Calculated properties

We ran PBEsol+DMFT on Nb2CoRh (space group C2/m) and found that its theoretical band gap is 0.00 eV.

We ran r2SCAN+rVV10 on a (110) slab of Pd₄NiAl₅ (space group P4/mmm, tetragonal) (6.3 Å thin film) and found that its theoretical band gap is 0.00 eV.

We ran r2SCAN+SOC on the (10-10) surface of Mg3Sc3Pd2Au (space group P-62m) (6.2 Å film) and found that its theoretical band gap is 0.00 eV.

When a (112̄0) slab of CoNiCu₂ (space group R3̄m, rhombohedral) (3.7 Å thin film) is calculated with HISS, the theoretical band gap is 0.00 eV.

When Au5Zn4Al (space group P4/mmm) is calculated with HISS, the theoretical band gap is 0.00 eV.

When a (100) film of V2MnPd8 (about 13 Å thick (on the ordered crystal's own axes)) is calculated with HSE12s, the theoretical band gap is 0.00 eV.

When LiTiPtAl (space group P4/nmm, tetragonal) is calculated with TM, the theoretical band gap is 0.00 eV.

We ran r2SCAN meta-GGA on a (110) slab of RuPdGa₂ (space group Fm3̄m, cubic) (6.4 Å thin film) and found that its theoretical band gap is 0.00 eV.

We ran HISS+SOC on Sc₈Ir₂CuAu₃In₂ (space group Pm, monoclinic) and found that its theoretical band gap is 0.00 eV.

We ran HSE06 hybrid DFT on Ca₃Cu₂Al₇ (space group C2/m, monoclinic) and found that its theoretical band gap is 0.00 eV.

When the (11-20) surface of Sc4SnBiN2 (space group P-6m2) (8.3 Å film) is calculated with r2SCAN meta-GGA, the theoretical band gap is 0.00 eV.

We ran DFT-LDA on half-Heusler HoNiBi and found that its theoretical band gap is 0.00 eV.